Q: What does PBEsol give for Ba2PbSnO6 (space group P4/mmm, no. 123) ((001) biaxial strain, ε = -2.25%) (remark: doubtful)?
A: The total energy per atom referenced to zero strain is 14.88 meV atom⁻¹.

Q: What does PBE+D3 give for In4P2AsSb (space group R3m, no. 160) ((0001) biaxial strain, ε∥ = +1.6%, ε⊥ = 0)?
A: The total energy per atom referenced to zero strain is 5.587 meV atom⁻¹ and the average in-plane stress (tensile positive) is 1.842 GPa.

Task: estimate the Stillinger-Weber (force field) result for 2H-zinc sulphide (strained +2.4% in shear between [11-20] and [1-100]).
Answer: total energy per atom referenced to zero strain 0.811 meV atom⁻¹ and τ 0.584 GPa

Q: What does PBE give for HZO (space group P-4m2, no. 115) ((001) biaxial strain, ε = +0.5%)?
A: The total energy per atom referenced to zero strain is 0.978 meV atom⁻¹ and the average in-plane stress (tensile positive) is 2.762 GPa.

Q: What does PET-OMat-S (machine-learned potential) give for bismuth antimonide (space group R3m, no. 160) ((11-20) biaxial strain, ε∥ = +4.5%, ε⊥ = 0)?
A: The total energy per atom referenced to zero strain is 27.61 meV atom⁻¹ and the average in-plane stress (tensile positive) is 2.082 GPa.

Task: estimate the PET-OMAD-S (machine-learned potential) result for Y3TlZnP4 (space group P-43m, no. 215) ((001) biaxial strain, ε = -0.8%).
Answer: total energy per atom referenced to zero strain 0.724 meV atom⁻¹ and average in-plane stress (tensile positive) -0.497 GPa

Task: estimate the rigid-ion Morse (force field) result for rutile germania (space group P4_2/mnm, no. 136) (-4.5% uniaxial deformation along [001], cell otherwise fixed).
Answer: total energy per atom referenced to zero strain 38.43 meV atom⁻¹ and applied uniaxial stress (σ > 0 for tension) -30.71 GPa

Task: estimate the PBE result for Cd5SeTe4 (space group R3m, no. 160) ((0001) biaxial strain, ε = +1.6%).
Answer: total energy per atom referenced to zero strain 3.657 meV atom⁻¹ and average in-plane stress (tensile positive) 1.024 GPa

Task: estimate the PBEsol result for MgHgS2 (space group P-4m2, no. 115) ((001) biaxial strain, ε = -3.6%).
Answer: total energy per atom referenced to zero strain 9.759 meV atom⁻¹ and average in-plane stress (tensile positive) -1.840 GPa

Q: What does PET-OMAD-S (machine-learned potential) give for Ga3NO3 (space group P6_3/m, no. 176) ((0001) biaxial strain, ε = +1%)?
A: The total energy per atom referenced to zero strain is 2.126 meV atom⁻¹ and the average in-plane stress (tensile positive) is 2.621 GPa.

Task: estimate the SevenNet-0+D3(BJ) (machine-learned potential) result for octalithium plumbate (space group R-3, no. 148) (+1.6% uniaxial deformation along [0001], cell otherwise fixed).
Answer: total energy per atom referenced to zero strain 0.997 meV atom⁻¹ and applied uniaxial stress (σ > 0 for tension) 2.210 GPa

Q: What does PBEsol give for Na2MgSe2 (space group Ibam, no. 72) (uniaxially strained by +1.2% along [001])?
A: The total energy per atom referenced to zero strain is 0.181 meV atom⁻¹ and the applied uniaxial stress (σ > 0 for tension) is 0.350 GPa.

Q: What does rVV10 give for CdI2-type MgI2 (space group P-3m1) (-0.8% biaxial strain in the (0001) plane)?
A: The total energy per atom referenced to zero strain is 0.801 meV atom⁻¹ and the average in-plane stress (tensile positive) is -0.472 GPa.

Q: What does GFN1-xTB (tight binding) give for zirconium triselenide (space group P2_1/m, no. 11) (+2% uniaxial deformation along [010], cell otherwise fixed)?
A: The total energy per atom referenced to zero strain is 2.886 meV atom⁻¹ and the applied uniaxial stress (σ > 0 for tension) is 2.097 GPa.

Task: estimate the PBEsol result for cesium hexaiodoplatinate (space group Fm-3m, no. 225) ((111) biaxial strain, ε = +1.6%).
Answer: total energy per atom referenced to zero strain 1.349 meV atom⁻¹ and average in-plane stress (tensile positive) 0.329 GPa

Q: What does r2SCAN give for SnGe3 (space group P-6m2, no. 187) ((0001) biaxial strain, ε = +1%)?
A: The total energy per atom referenced to zero strain is 1.878 meV atom⁻¹ and the average in-plane stress (tensile positive) is 1.367 GPa.

Q: What does MS2 give for CaMg2Sb2 (space group P-3m1, no. 164) ((0001) biaxial strain, ε∥ = +1.5%, ε⊥ = 0)?
A: The total energy per atom referenced to zero strain is 4.241 meV atom⁻¹ and the average in-plane stress (tensile positive) is 1.573 GPa.

Task: estimate the r2SCAN result for HfTiSi2O8 (space group Pmmm, no. 47) ((010) biaxial strain, ε = -1.5%) (remark: doubtful).
Answer: total energy per atom referenced to zero strain 10.03 meV atom⁻¹

Q: What does PET-MAD-S 1.6 (machine-learned potential) give for Li2SrGeS4 (space group I-42m, no. 121) ((001) biaxial strain, ε∥ = +1.6%, ε⊥ = 0)?
A: The total energy per atom referenced to zero strain is 3.675 meV atom⁻¹ and the average in-plane stress (tensile positive) is 1.678 GPa.

Q: What does SevenNet-l3i5 (machine-learned potential) give for HfWN2 (space group P-3m1, no. 164) ((10-10) biaxial strain, ε = +0.5%)?
A: The total energy per atom referenced to zero strain is 0.935 meV atom⁻¹ and the average in-plane stress (tensile positive) is 2.655 GPa.

Q: What does PBEsol give for AlInGa2O6 (space group P-3m1, no. 164) ((0001) biaxial strain, ε∥ = +1%, ε⊥ = 0)?
A: The total energy per atom referenced to zero strain is 2.823 meV atom⁻¹ and the average in-plane stress (tensile positive) is 4.590 GPa.

Task: estimate the PBEsol result for hexagonal lanthana ((0001) biaxial strain, ε = -1.5%).
Answer: total energy per atom referenced to zero strain 5.682 meV atom⁻¹ and average in-plane stress (tensile positive) -3.761 GPa

Q: What does PBE give for a sheet of InSbTe3 (-1% uniaxial strain along the shortest lattice vector) (remark: doubtful: the cells may differ in a second way, such as a distortion that only some of them made, so their differences needn't come from the stated change)?
A: The total energy per atom referenced to zero strain is -1.541 meV atom⁻¹ and the in-plane uniaxial stress (+ tensile, − compressive) is 0.258 N/m.

Task: estimate the SevenNet-l3i5 (machine-learned potential) result for Co2Ni2SiGe3 (space group Pm, no. 6) ((001) biaxial strain, ε∥ = +1.6%, ε⊥ = 0).
Answer: total energy per atom referenced to zero strain 7.197 meV atom⁻¹ and average in-plane stress (tensile positive) 5.304 GPa